W3VTi2 in No. 123
functional: PBEsol+DMFT
largest lasting moment of a d shell in the paramagnet: 0.192 μB
largest instantaneous moment of a d shell: 1.772 μB
mass enhancement of the quasiparticles: 1.087

Hg2Mn2MgTe5 in No. 8, on the lattice of MgCd2Hg2Te5
functional: PBEsol+DMFT
largest lasting moment of a d shell in the paramagnet: 4.832 μB
largest instantaneous moment of a d shell: 4.849 μB

PtCo4Mn in No. 10
functional: PBEsol+DMFT
largest lasting moment of a d shell in the paramagnet: 3.185 μB
largest instantaneous moment of a d shell: 3.441 μB

Al3NiS6 in R-3
functional: PBEsol+DMFT
largest lasting moment of a d shell in the paramagnet: 0.589 μB
largest instantaneous moment of a d shell: 1.205 μB
mass enhancement of the quasiparticles: 1.672